| formula | system | functional | remark | 0 K thermochemical limit for the reaction [eV] |
|---|---|---|---|---|
| the gas-phase ion-pair formation e⁻ + CH2OH → CH2⁺ + OH⁻ + e⁻ | parent molecule: hydroxymethyl radical | PBE0-D3(BJ)//ωB97X-D3(BJ) | not checked against measurements | 13.42 |